compound  functional  remark  activation barrier from the adsorbed reactant [eV]
CHCHCHCHCCHC(a) → CHCHCCHC(a) + C<sub>2</sub>H<sub>2</sub>(a) on the rhodium (111) surface  optB88-vdW//rev-vdW-DF2  the same calculation in rev-vdW-DF2 missed its lab check  1.23
CCCC* dissociation into CCC* and C* on the Co/Si-terminated CoSi(100) surface  r²SCAN+rVV10//rev-vdW-DF2  the same calculation in rev-vdW-DF2 missed its lab check; the surface itself rearranges; the slab's lower magnetic state isn't used  0.89